DFT results

According to r²SCAN+rVV10 shifted to the HSE06 gap, K3CeBi2Te6 (C2/m) has a theoretical absorption onset relative to the band gap of 1.17 eV, an absorption threshold for vertical transitions at α = 10 μm⁻¹ of 3.88 eV, an α at 589 nm (direct transitions only) of 0.00 per μm and a limiting efficiency of a 0.5-micrometre-thick solar cell based on the direct absorption spectrum of 1.3 %.

According to r²SCAN shifted to the HSE06 gap, Ag2PbO2 (C2/c) has a theoretical absorption onset relative to the band gap of 0.70 eV, an absorption threshold for vertical transitions at α = 10 μm⁻¹ of 3.34 eV, an α at 589 nm (direct transitions only) of 0.00 per μm and a limiting efficiency of a 0.5-micrometre-thick solar cell based on the direct absorption spectrum of 4.4 %.

According to r²SCAN shifted to the HSE06 gap, Li8CuN3 (C2/m) has a theoretical absorption onset relative to the band gap of 0.70 eV, an absorption threshold for vertical transitions at α = 10 μm⁻¹ of 2.77 eV, an α at 589 nm (direct transitions only) of 1.0 per μm and a limiting efficiency of a 0.5-micrometre-thick solar cell based on the direct absorption spectrum of 12.4 %.

At the r²SCAN+rVV10 shifted to the HSE06 gap level, Cs3OAt (P6_3/mmc) shows a theoretical absorption onset relative to the band gap of 0.20 eV, an absorption threshold for vertical transitions at α = 10 μm⁻¹ of 3.90 eV, an α at 589 nm (direct transitions only) of 0.00 per μm and a limiting efficiency of a 0.5-micrometre-thick solar cell based on the direct absorption spectrum of 7.8 %.